Simulation summary

Formula, Space group, Case, Method, Remark, Result
Hg5Se2Te3, No. 160, same cell size and shape as Cd5Se2Te3, DFT (PBE), -, nearest-neighbor distance averaged over all atoms 2.772 Å; average Hg-site bond length (4 nearest neighbors) 2.800 Å
CaY2CrO6, R-3, -, MACE-MPA-0 (machine-learned potential), -, bulk modulus 107 GPa
ZnCd3Te4, No. 8, "+3% biaxial strain in (001), no Poisson relaxation", DFT (r2SCAN), -, nearest-neighbor distance averaged over all atoms 2.798 Å; shortest Cd–neighbor distance in the first coordination shell 2.841 Å; longest Cd bond length in the first coordination shell 2.912 Å
WSnO5, No. 107, -, DFT (PBE), -, mean atomic volume 19.0 Å³ per atom
HfSrO3, No. 74, "+3% biaxial strain in (001), no Poisson relaxation", DFT (PBE), doubtful, orientationally averaged effective hole mass (harmonic average) 2.195 m_e
WGeSi, No. 6, "+2% biaxial strain in (001), no Poisson relaxation", DFT (PBE), -, mean density of states in a window of roughly ±0.4 eV centred on E_F 0.232 states/eV per atom; strain energy E_s 16.94 meV per atom; avg. in-plane stress (+ = tension) 8.991 GPa
Al6Se5S, No. 8, -, MACE-MPA-0+D3(BJ) (machine-learned potential), -, min. optical phonon freq. at Γ (imag. as negative) 65.83 cm⁻¹
hexagonal WN, No. 187, -, AM05, -, mean density of states in a window of roughly ±0.2 eV centred on E_F 0.490 states/eV per atom; average Fermi velocity 7.321 10⁵ m/s